formula & space group & case & method & remark & result \\
\hline
Cu2CdSnSe2S2 & C2 & interstitial F & a hydrogen-like model (on r²SCAN's band mass) & a hydrogen-like estimate & defect's acceptor level, above the valence-band top 0.04 eV; defect's deepest level, from the nearer band edge 0.04 eV \\
ordered Ga₀.₂₅Al₀.₇₅Sb & No. 215 & Be on the Ga site & a hydrogen-like model (on r²SCAN+rVV10's band mass) & a hydrogen-like estimate & defect's acceptor level, above the valence-band top 0.04 eV; defect's deepest level, from the nearer band edge 0.04 eV \\
Ba3SiO & Pnma & Na on Ba's site & a hydrogen-like model (on r²SCAN+rVV10's band mass) & a hydrogen-like estimate & defect's acceptor level, above the valence-band top 0.01 eV; defect's deepest level, from the nearer band edge 0.01 eV \\
CdBe₄Te₅ & No. 119 & As on the Te site & r²SCAN+rVV10, against HSE06's band edges & - & defect's acceptor level, above the valence-band top 0.60 eV; defect's deepest level, from the nearer band edge 0.60 eV \\
post-perovskite magnesium metagermanate & - & Li on the Mg site & r²SCAN, against HSE06's band edges & - & defect's acceptor level, above the valence-band top 1.34 eV; defect's deepest level, from the nearer band edge 1.34 eV \\
Be2Ge2As3P & C2 & Fe on Ge's site & r²SCAN, against HSE06's band edges & - & defect's acceptor level, above the valence-band top 0.20 eV; defect's deepest level, from the nearer band edge 0.20 eV \\
ordered CdSe₀.₂S₀.₈ & No. 160 & C on the S site & r²SCAN+rVV10, against HSE06's band edges & - & defect's acceptor level, above the valence-band top 0.78 eV; defect's deepest level, from the nearer band edge 0.78 eV \\
B-type scandium oxide & - & Ca on the Sc site & r²SCAN, against HSE06's band edges & - & defect's acceptor level, above the valence-band top 0.87 eV; defect's deepest level, from the nearer band edge 0.87 eV \\
YAl₇N₈ & No. 8 & Ca on the Y site & r²SCAN, against HSE06's band edges & - & defect's acceptor level, above the valence-band top 1.39 eV; defect's deepest level, from the nearer band edge 1.39 eV; peak of the defect's emission 2.42 eV; defect's classical barrier to capture 2.05 eV \\
ordered Sn₀.₅Ge₀.₂₅Si₀.₂₅ & No. 122 & Cr on the Sn site & r²SCAN, against HSE06's band edges & - & defect's acceptor level, above the valence-band top 0.22 eV; defect's deepest level, from the nearer band edge 0.22 eV \\
MgZn₂S₃ & No. 36 & F interstitial & r²SCAN, against HSE06's band edges & - & defect's acceptor level, above the valence-band top 1.14 eV; defect's deepest level, from the nearer band edge 1.14 eV \\
m-gallium telluride & - & S interstitial & r²SCAN+rVV10, against HSE06's band edges & - & defect's acceptor level, above the valence-band top 1.17 eV; defect's deepest level, from the nearer band edge 0.51 eV \\
PdGe₆₄ & No. 166 & F interstitial & a hydrogen-like model (on r²SCAN's band mass) & a hydrogen-like estimate & defect's acceptor level, above the valence-band top 0.02 eV; defect's deepest level, from the nearer band edge 0.02 eV \\
Zn₃TeSe₂ & No. 9 & Bi on the Te site & r²SCAN+rVV10, against HSE06's band edges & - & defect's acceptor level, above the valence-band top 0.95 eV; defect's deepest level, from the nearer band edge 0.95 eV; peak of the defect's emission 1.02 eV; defect's classical barrier to capture 0.86 eV \\
ordered In₀.₅Al₀.₅P & No. 115 & Mg on the In site & r²SCAN, against HSE06's band edges & - & defect's acceptor level, above the valence-band top 0.07 eV; defect's deepest level, from the nearer band edge 0.07 eV \\
BeZnSi₂As₄ & No. 82 & Ge on the As site & r²SCAN, against HSE06's band edges & - & defect's acceptor level, above the valence-band top 0.24 eV; defect's deepest level, from the nearer band edge 0.24 eV \\